{"formula": "TaS2", "case": "sheet", "xc": "MS2", "remark": "doubtful: it includes the strain energy of another functional's geometry", "E_form [eV per atom]": -1.1}
{"formula": "MnPdNi2 intermetallic", "sg": "I-4m2", "xc": "MACE-MPA-0 (machine-learned potential)", "remark": "not the ground state", "E_form [eV per atom]": -0.1}
{"formula": "lithium copper germanide Li2CuGe", "sg": "F-43m", "xc": "PBE", "E_form [eV per atom]": -0.3}
{"formula": "anti-ThCr2Si2-type La2BiO2", "xc": "r2SCAN", "E_form [eV per atom]": -3.0}